formula; symmetry; case; theory; remark; largest long-lived d-shell local moment in the paramagnetic state [μ_B]; largest instantaneous d-shell moment m_inst [μ_B]
MnNi6Ga; P4/mmm; -; PBEsol+DMFT; -; 3.397; 3.597
VZrI₆; P3̄1m; neutral iodine vacancy, supercell of 24 atoms; PBEsol+DMFT; not the ground state; 2.968; 3.094
AuCo₄Ti; F4̄3m; niobium substituting for titanium, 1 of 4 replaced; PBEsol+DMFT; -; 0.659; 1.765
Ga₂AuRh₄Mn; P4/mmm; -; PBEsol+DMFT; -; 3.362; 3.581